Computed values

r²SCAN, of the electrons alone run on orthorhombic K₂TeSe₂ in Immm finished: refractive index n = 2.694, Δn = 1.573